Mg₂ClBr₃ [#10], 2D sheet, thickness of 2 layers
functional: PBE+D3(BJ)
valence band maximum below the vacuum level: 7.30 eV

Ge4STeSe2 [Pm]
functional: DFT (LDA)
electron effective mass m*: 0.22 mₑ

SrAg₂As₂ (100) surface [#129], 6.6-Å-thick slab
functional: DFT-PBEsol
mean nearest-neighbour distance: 2.743 angstrom
separation of the film's two opposite outermost atomic planes: 4.817 angstrom
shortest interatomic distance: 2.556 angstrom

WSSe [#160], 2D sheet, 1L nanosheet
functional: RPBE
remark: doubtful: it includes the strain energy of another functional's geometry
enthalpy of formation: -0.59 eV/atom

TiPtSi2 [Pmn21]
functional: SevenNet-l3i5 (machine-learned potential)
atomic volume: 15.7 Å³ per atom

Ga₃AlAs₄ [#8]
functional: DFT-PBE
theoretical band gap: 0.44 eV
measured: Ga0.75Al0.25As (alloy, F-43m): band gap 1.81 eV (film, 300 K, direct, reflectivity)

In₂GaP₂As [#156]
functional: DFT-PBEsol
unit-cell parameter a: 4.091 angstrom
lattice parameter c: 20.27 angstrom

WCoB (001) surface [#62], 6.6-Å-thick slab
functional: DFT-PBEsol
DOS within ~0.2 eV of EF: 0.887 states/eV per atom